DFT results

DFT (r2SCAN) run on Rb2FeBr4 (I4/mmm) (remark: not the ground state) finished: lowest optical-branch frequency at the BZ center (negative for an imaginary mode) = 44.95 1/cm